DD-RSH-CAM gives a Co substitutional on Sn in rutile tin(IV) oxide [#136] (remark: a further charge may be stable; this method missed its lab check) a q_min (lowest stable charge state) of -2 e.
r²SCAN with HSE06 band edges gives interstitial Ti in cubic BAs [F-43m] (remark: a lower state may be missing) a q_min (lowest stable charge state) of -1 e.
DD-RSH-CAM predicts that a Ru substitutional on Hf in 1T-hafnium(IV) sulfide [#164] has a q_min (lowest stable charge state) of -2 e.
r²SCAN with HSE06 band edges gives interstitial Al in zinc-blende GaAs [F-43m] (remark: a lower state may be missing) a q_min (lowest stable charge state) of 0.00 e.